Y₂Zn₇Al(112) surface (P4̄m2) was studied in r²SCAN, where its r2SCAN molecular adsorption energy of NH₃ equals -1.13 eV.

Ti₈CN₇(111) surface (Fm3̄m) was studied in r²SCAN, where its r2SCAN molecular adsorption energy of NH₃ equals -1.45 eV.